Task: estimate the DFT-r2SCAN result for CuAgHgI4 (I-4).
Answer: electron effective mass 0.27 mₑ